Calculated properties

Within DFT-HSE06, BaBF5 [Pmn21] (+0.5% (001) biaxial strain) is found to have a theoretical E_gap of 9.81 eV. Within M05-2X, Na2AuGaF6 [C2/m] is found to have a theoretical E_gap of 8.19 eV.